trigonal AlMoNb₂C₂ (P3m1, #156), neutral vacant molybdenum site (VMo) (3-fold site), supercell of 48 atoms | BEEF-vdW | DOS within ~0.4 eV of E_F 0.420 states/eV per atom
hexagonal Fe₃As(101̄0) slab (P6₃/mmc, #194), 8.7 Å thick film | HSE03 | net magnetization 2.1 Bohr magnetons per atom
tetragonal WVGeSi₃ (P4mm, #99), antimony-on-germanium substitution (Sb_Ge), substitution level 1/4 | HSE | DOS within ~0.4 eV of E_F 0.248 states/eV per atom
V3Al (Pm-3n) | PBEsol+DMFT | maximum dynamically screened moment of a d shell in the paramagnetic state 0.469 μ_B | largest instantaneous d-shell moment m_inst 1.948 μ_B
orthorhombic La₃GeS₂ (Immm, #71) | r²SCAN | DOS within ~0.2 eV of E_F 0.327 states/eV per atom
Eu2PI (R-3m) | r²SCAN (remark: doubtful: the average over energy may be far from the value at the Fermi level itself, and can even change the other way) | DOS within ~0.4 eV of E_F 3.371 states/eV per atom
tetragonal uranium(IV) oxysulfide (P4/nmm, #129) | AM05+U | maximum local spin moment 2.031 μ_B [experiment: ordered moment 1.9 μB (for U, neutron diffraction)]
cubic ZnCuLaMg (F4̄3m, #216), silver-on-magnesium substitution (AgMg), substitution level 1/8 | r²SCAN | lattice parameter a 6.948 angstrom | mean dopant-site bond length (CN = 8) 3.023 angstrom | relative change in volume per atom -0.617 %
orthorhombic molybdic oxide, iron-on-molybdenum substitution (FeMo), x_Fe = 6.25% | HISS (remark: doubtful: the cells may differ in a second way, such as a distortion that only some of them made, so their differences needn't come from the stated change) | computed maximum gap around the Fermi energy 3.035 eV | computed HOMO-LUMO gap 3.035 eV | total spin magnetic moment of the cell 4 μ_B | maximum local spin moment 3.772 μ_B [experiment: undoped MoO3 (Pnma): optical gap 3.05 eV]
tetragonal Al₁₀Cu₂Pt₃ (I4/mmm, #139) | GGA-PBEsol | DOS within ~0.4 eV of E_F 0.358 states/eV per atom
Al3InO6 (C2/m) | r²SCAN | reciprocal of the direction-averaged inverse hole effective mass 2.214 m0
orthorhombic Ni₅Si₂ (Cccm, #66), neutral vacant silicon site (VSi), in the silicon-rich limit, using a cell of 28 atoms | MACE-MPA-0 (machine-learned potential) | E_f 2.9 eV
tetragonal AlZnCa₆(100) slab (I4/mmm, #139), 10.5 Å thick film | HSEsol | computed bandgap energy 0.0 eV
orthorhombic ordered Mg₁.₅Zn₀.₅SnO₄ (Imm2, #44) | CAM-B3LYP | computed maximum gap around the Fermi energy 7.492 eV | computed HOMO-LUMO gap 7.492 eV
orthorhombic ordered W₀.₅Mo₀.₅S₁.₅Se₀.₅ (Imm2, #44), neutral vacant sulfur site (VS) (site 3 of 3), supercell of 24 atoms | r2SCAN+D3(BJ) | average outward relaxation of the first-neighbor shell around the defect -0.022 angstrom | displacement d_max of the most displaced host atom 0.055 angstrom
tetragonal InAgZr₂(110) slab (P4/mmm, #123), 8.8 Å thick film | HSE (remark: doubtful: it includes the strain energy of another functional's geometry) | surface energy per unit area 1.5 J/m^2